{"formula": "melt-quenched amorphous InGaZnO4 (quench rate 270 K/ps)", "case": "Zn atom (bonded to 4 O; 2.84 Å from the defect) at interstitial H (charge -1; as a hydroxyl; nearest metals In at 2.5 Å, In at 2.5 Å, In at 2.8 Å, Zn at 2.8 Å and In at 3.0 Å)", "xc": "HSE06 on r2SCAN geometries", "remark": "such values missed their lab check; a learned potential made the glass; metals trap two of the electrons, and in HSE06 such forms are almost never as stable as charge +1", "quadrupole coupling C_Q of ⁶⁷Zn [MHz]": 26.2}